Simulation summary

1. CsZnPdF6 in Imma: r2SCAN shifted to the HSE06 gap calculated energy difference ΔE (absorption onset minus band gap) 0.10 eV, direct absorption edge (α = 10 μm⁻¹) 3.16 eV, absorption coefficient at 589 nm from direct transitions 0.00 per μm, ideal PCE at 0.5 μm absorber thickness (direct transitions only) 6.6 %